First-principles data

barium carbonate (BaCO₃) [Pnma, #62]
functional: SCAN
hole mass (harmonic mean over directions): 2.376 m_e

zinc-blende gallium monoarsenide [F-43m, #216], -4.5% uniaxial deformation along [111]
functional: PBE+D3(BJ)
energy relative to the unstrained cell: 18.84 meV/atom
uniaxial stress, positive in tension: -5.751 GPa

SnReS₂Se₂ [P-6m2, #187]
functional: PBEsol
remark: doubtful: it includes the strain energy of another functional's geometry
formation energy: -0.08 eV per atom

wurtzite aluminium nitride [P6₃mc, #186]
functional: PET-MAD-S 1.6+D3(BJ) (machine-learned potential)
lowest optical phonon at the zone centre (negative if imaginary): 248.9 cm⁻¹

KLaTi₂O₆ [Amm2, #38]
functional: PBE
lattice constant a: 7.861 Å
lattice constant b: 5.586 Å
lattice constant c: 5.605 Å
density: 4.989 g/cm³
mean distance to the nearest neighbour: 2.067 Å

SrMn2As2 [P-3m1], no spin
functional: r2SCAN
density of states within about 0.4 eV of the Fermi level: 1.068 states/eV per atom

Ag3AsSe3 [R3c], +1.5% biaxial strain in the (0001) plane, other dimensions held
functional: PBEsol
electron effective mass: 0.38 electron masses

CsPbClI₂ [Pmmm, #47], P = 2 GPa
functional: PBEsol
calculated smallest direct gap: 2.256 eV